DFT results

When a Ga atom (bonded to 4 O at 1.84 to 1.88 Å) in indium gallium oxide (amorphous, 1 In per 2 Ga) (defect-free quenched configuration #6) is calculated with r2SCAN with semicore states (remark: such values missed their lab check; a learned potential made the glass), the ⁷¹Ga quadrupole coupling C_Q (eQV_zz/h) is -20.0 MHz.

We ran HSE06 on r2SCAN geometries on a Ga atom (bonded to 5 O; 3.75 Å from the defect) at an O vacancy (charge 0; the missing O was bonded to 2 In, 1 Ga and 1 Zn; nearest metals Zn at 1.4 Å, In at 1.8 Å, In at 2.3 Å, Ga at 2.7 Å and Ga at 3.8 Å) in amorphous multicomponent oxide with In, Ga and Zn cations in a mole ratio of 2:3:1 (remark: such values missed their lab check; a learned potential made the glass) and found that its ⁷¹Ga quadrupole coupling C_Q (eQV_zz/h) is -12.7 MHz.

We ran HSE06 on r2SCAN geometries on a Ga atom (bonded to 5 O; 2.44 Å from the defect) at an O vacancy holding one H (charge +1; as H on metal; the missing O was bonded to 2 Ga; nearest metals Ga at 1.8 Å, Ga at 2.4 Å, Zn at 2.7 Å, Ga at 2.9 Å and Zn at 3.0 Å) in amorphous multicomponent oxide with In, Ga and Zn cations in a mole ratio of 1:4:1 (remark: such values missed their lab check; a learned potential made the glass) and found that its ⁷¹Ga quadrupole coupling C_Q (eQV_zz/h) is 30.3 MHz.

We ran r2SCAN meta-GGA on a Ga atom (bonded to 5 O; 3.19 Å from the defect) at an O vacancy (charge 0; the missing O was bonded to 3 Ga; nearest metals Ga at 1.4 Å, Ga at 1.5 Å, Ga at 2.8 Å, Ga at 3.2 Å and Ga at 3.3 Å) in am-Ga₂O₃ (remark: such values missed their lab check; a learned potential made the glass; the sign means little, as η is near 1) and found that its ⁷¹Ga quadrupole coupling C_Q (eQV_zz/h) is -14.1 MHz and its quadrupolar asymmetry parameter ηQ is 0.93.

When a Ga atom (bonded to 5 O at 1.88 to 1.98 Å) in gallium zinc oxide (amorphous, 5 Ga per 1 Zn) (defect-free quenched configuration #3) is calculated with r2SCAN with semicore states (remark: such values missed their lab check; a learned potential made the glass), the ⁷¹Ga quadrupole coupling C_Q (eQV_zz/h) is 27.1 MHz.

When a Ga atom (bonded to 5 O; 4.00 Å from the defect) at interstitial H (charge -1; as a hydroxyl; nearest metals Ga at 2.4 Å, Zn at 2.7 Å, Ga at 2.7 Å, Ga at 3.0 Å and Zn at 3.1 Å) in gallium zinc oxide (amorphous, 2 Ga per 1 Zn) is calculated with r2SCAN meta-GGA (remark: such values missed their lab check; a learned potential made the glass; metals trap two of the electrons), the ⁷¹Ga quadrupole coupling C_Q (eQV_zz/h) is 28.9 MHz and the quadrupolar asymmetry parameter ηQ is 0.39.

When a Ga atom (bonded to 5 O; 3.45 Å from the defect) at an O vacancy holding one H (charge +1; as H on metal; the missing O was bonded to 1 In and 2 Ga; nearest metals Ga at 2.0 Å, In at 2.1 Å, Ga at 3.0 Å, Ga at 3.1 Å and Ga at 3.6 Å) in amorphous In-Ga oxide (In:Ga = 1:5) is calculated with HSE06 on r2SCAN geometries (remark: such values missed their lab check; a learned potential made the glass), the ⁷¹Ga quadrupole coupling C_Q (eQV_zz/h) is 12.8 MHz.